Calculated properties

formula, symmetry, system, theory, remark, result
MgO4Ru, P2/c, -, r2SCAN, -, lattice parameter a 4.532 Å; unit cell dimension b 5.598 Å; c-axis lattice parameter 5.039 Å; mass per unit volume 4.924 g cm⁻³; average nearest-neighbor distance 1.885 Å; conventional unit-cell parameter β 92.22 °
2H-CuAlO2, P63/mmc, "Rh substituting for Cu, 5.56% Rh", HSE06, -, calculated largest energy gap near the Fermi level 1.531 eV; calculated energy separation between the highest filled and lowest empty states 1.202 eV
MnP-type AsFe, -, -, HSE06, not the ground state, net magnetic moment μ 0.97 Bohr magnetons per atom
BiSbSe3, Pmn2_1, "nanosheet, 1 layer", HSE06+D3(BJ), doubtful: it includes the strain energy of another functional's geometry, formation energy -0.15 eV per atom
AlCl5H2, P1, -, LDA, doubtful, direction-averaged hole mass m_h (harmonic mean) 4.342 m0
ordered BaCuCrTe0.5S2.5, Pm, -, PBEsol, -, formation energy -0.98 eV per atom
AlZn7, C2/m, "neutral zinc vacancy (V_Zn) (next to 4 Al and 8 Zn), 32-atom cell, Al-rich", OFR2, doubtful: it includes the strain energy of another functional's geometry, ΔE_f 0.35 eV
CoGe4Ni3Zr4, I-42m, -, r2SCAN, -, calculated band gap 0.00 eV